Calculated properties

Fe5Co(010) surface (space group Cmmm, orthorhombic), slab thickness = 17.9 Å | DFT-PBEsol | electronic DOS in a window of about ±0.2 eV centered on the Fermi energy: 0.786 states/eV per atom | spin polarization P close to the Fermi level: 4.12 % | maximum site-projected spin moment: 2.590 μB
In3P2As(11-20) surface (space group P3m1, trigonal), slab thickness = 6.4 Å | DFT-PBE | CBM depth below vacuum: 4.4 eV